Calculated properties

NaCuTe (space group I4mm) by r2SCAN+rVV10 -> calculated density 5.36 g cm⁻³, signed distance to the hull of all other phases (positive above) 28 meV/atom, E_coh 3.16 eV per atom
CuLu2NaS4 (space group C2/m) by r2SCAN meta-GGA -> calculated density 5.61 g cm⁻³, signed distance to the hull of all other phases (positive above) 40 meV/atom, E_coh 4.97 eV per atom
ZnBa2S3 (space group Pnma) by r2SCANh -> magnetic moment per atom 0.00 μ_B/atom
Sr2Ni2O5 (space group Pbam) by r2SCAN+U -> enthalpy of formation -1.93 eV per atom
Ho2Ba3O6 (space group Cmcm) by HSE06 hybrid DFT -> enthalpy of formation -3.07 eV per atom
HoLi2Sb (space group Fm-3m) by r2SCAN meta-GGA -> volume 19.1 Å³/atom
Ni3Si (space group Fm-3m) by r2SCAN meta-GGA -> magnetic moment per atom 0.00 μ_B/atom
WLu (space group Fd-3m) by r2SCAN meta-GGA -> calculated density 15.13 g cm⁻³, signed distance to the hull of all other phases (positive above) 498 meV/atom, E_coh 5.65 eV per atom, DOS at the Fermi level 1.62 per eV per atom
Bi3CaO4Br3 (space group I4mm) by r2SCAN+rVV10 -> enthalpy of formation -1.66 eV per atom
Cr3F7 (space group Cmcm) by r2SCAN+U -> calculated density 3.62 g cm⁻³, signed distance to the hull of all other phases (positive above) 32 meV/atom
AlSrSbTe4 (space group Ama2) by r2SCAN meta-GGA -> enthalpy of formation -0.77 eV per atom
CdI2-type magnesium bromide (space group P-3m1) by vdW-DF3-opt2 -> enthalpy of formation -1.54 eV per atom [measured: formation enthalpy -524.3 kJ/mol, or -1.811 eV/atom (hexagonal, 298 K)]